Simulation summary

Formula & Symmetry & Method & Volume [Å^3/atom] \\
\hline
iron palladium (FePd) & R-3m & MACE-MPA-0 (machine-learned potential) & 14.1 \\